Calculated properties

r2SCAN+D3(BJ) gives SiS2 (I4/mcm) a median optical excitation energy of 7.681 eV.
TM gives Ta2O5 (C2/m, no. 12) (at p = 12 GPa) a median optical excitation energy of 6.876 eV.
AK13 gives Al2NP (R3m, no. 160) ((10-10) plane strained biaxially by +1.6%) a median optical excitation energy of 6.413 eV.
WC gives NaGaTe2 (P-4m2, no. 115) a median optical excitation energy of 3.929 eV.
HSE12 gives Hg4Se3S (Cc, no. 9) a median optical excitation energy of 5.273 eV.
GW (G0W0 from r2SCAN) gives Sr2FeAsO6 (I4/m, no. 87) (spins antiparallel between neighbouring (001) planes) (remark: doubtful: differences from other cells or methods may come from unequal k-meshes, smearings or other settings) a median optical excitation energy of 8.429 eV.
DFT (PBEsol) predicts that MgSnSi2O7 (C2, no. 5) has a median optical excitation energy of 10.84 eV.
HSEsol predicts that WTeO6 (P3, no. 143) has a median optical excitation energy of 6.561 eV.
HSE06+BSE gives LiSeAsS (Cm) (+1% biaxial strain in the (100) plane) a median optical excitation energy of 1.661 eV.
DFT (PBEsol) predicts that Ag3PO4 (P-43n) (+2.25% biaxial strain in the (001) plane) has a median optical excitation energy of 6.311 eV, an E_strain of 3.233 meV per atom and an average in-plane stress (tensile positive) of 1.802 GPa.
sX-LDA predicts that ZnGeP2 (Pmm2, no. 25) has a median optical excitation energy of 4.598 eV.
Hartree-Fock predicts that Mg3SnSi2O8 (C2/m) has a median optical excitation energy of 17.50 eV.
DFT-LDA gives CaZrN2 (P4/nmm) a median optical excitation energy of 5.129 eV.
DFT (PBEsol) gives thortveitite (Sc2Si2O7) (at p = 10 GPa) a median optical excitation energy of 9.701 eV.
DFT (PBEsol) gives Cd2Pb2Se3Te (P3m1) a median optical excitation energy of 3.775 eV and a direction-averaged hole mass mh (harmonic mean) of 0.343 mₑ.
r2SCAN meta-GGA predicts that CsLi3Ta4O12 (Im-3) has a median optical excitation energy of 6.727 eV.